Computed values

Formula & Case & Theory & Remark & Result \\
\hline
Si(OEt)4 adsorbed on Si(100)-(2×1), with one OH and one H on each dimer, and every OH on the same side of the row & coverage 0.85 per nm², intact & rev-vdW-DF2//r²SCAN+rVV10 & not checked against measurements & E$_{ads}$ (negative for stable adsorption) -0.92 eV \\
RuCp2 adsorbed on hydroxylated monoclinic HfO2(001), with 7.6 bridging OH per nm² & 0.95 intact molecules per nm² & rev-vdW-DF2//r²SCAN+rVV10 & not checked against measurements & E$_{ads}$ (negative for stable adsorption) -0.60 eV \\
HI on amorphous SiO$_2$ with 4.1 OH/nm² & 0.69 intact molecules per nm² & RPBE-D3//r²SCAN+rVV10 & the same calculation in r2SCAN+rVV10 missed its lab check; one small patch, and a learned potential made the glass; the surface is metastable, as it has a lower form & E$_{ads}$ (negative for stable adsorption) -0.43 eV \\
tBuNH2 adsorbed on Ru(0001), with a quarter layer of O in hcp hollows (2×2) & 0.99 intact molecules per nm² & rev-vdW-DF2 & not checked against measurements & E$_{ads}$ (negative for stable adsorption) -1.57 eV \\
InMe2Cl adsorbed on hydroxylated α-Al2O3(0001), with 15.3 bridging OH per nm² & 0.73 intact molecules per nm² & r²SCAN+rVV10 & not checked against measurements; counts from the monomer, though the vapour can be largely dimers & E$_{ads}$ (negative for stable adsorption) -1.70 eV \\
MgCp2 adsorbed on bare TiN(100) & 0.86 intact molecules per nm² & vdW-DF2 & the same calculation in r2SCAN+rVV10 missed its lab check & E$_{ads}$ (negative for stable adsorption) -0.56 eV \\
BH$_2$F/Rh(211) & - & rev-vdW-DF2 & this method missed its lab check; some starts fell apart, so it may be short-lived & adsorption energy (negative values indicate binding) -2.07 eV; ΔE$_f$ (vs. BH$_3$(g), HF(g), H$_2$(g)) -3.50 eV \\
HF/Ir(111) & - & rev-vdW-DF2 & this method missed its lab check & adsorption energy (negative values indicate binding) -0.17 eV \\
N(CH$_3$)$_2$-precovered Mo(110) (4.5 N(CH$_3$)$_2$ per nm²) with adsorbed Si$_2$H$_6$ & 1.12 nm² surface supercell & optB88-vdW//rev-vdW-DF2 & the same calculation in rev-vdW-DF2 missed its lab check on clean surfaces; it may split as it lands & adsorption energy (negative values indicate binding) -0.44 eV \\
PhSH adsorbed on β-Si3N4(0001) with 6.0 F and 6.0 NH per nm² & 0.67 intact molecules per nm² & RPBE-D3//r²SCAN+rVV10 & not checked against measurements & E$_{ads}$ (negative for stable adsorption) -0.51 eV \\
O$_2$ adsorbed on Al-terminated γ-TiAl(110) & - & rev-vdW-DF2 & this method missed its lab check; a stray imaginary mode, so a lower structure may lie near; some starts fell apart, so it may be short-lived & adsorption energy (negative values indicate binding) -2.00 eV; ΔE$_f$ [H$_2$O(g)/H$_2$(g) reference] 2.85 eV \\
SiH3(NEt2) adsorbed on hydroxylated anatase TiO2(001), with 4.7 terminal OH per nm² & 0.78 intact molecules per nm² & RPBE-D3//r²SCAN+rVV10 & not checked against measurements; the real surface's reconstruction is left out; at best metastable, as a reacted form is lower in r2SCAN+rVV10 & E$_{ads}$ (negative for stable adsorption) -0.45 eV \\
CF$_2$ adsorbed at the hydroxylated (111) facet of bixbyite-structured Y$_2$O$_3$ bearing 3.1 bridging OH groups per nm² & 0.52 intact molecules per nm² & rev-vdW-DF2//r²SCAN+rVV10 & not checked against measurements; at best metastable, as a reacted form is lower in r2SCAN+rVV10 & E$_{ads}$ (negative for stable adsorption) -2.20 eV \\
Ru(EtCp)2 adsorbed on AlN(0001), with NH2 on three in four of the top Al atoms and NH3 on the rest & coverage 1.00 per nm², intact & r²SCAN+rVV10 & not checked against measurements; the slab has an unscreened polarization field & E$_{ads}$ (negative for stable adsorption) -0.74 eV \\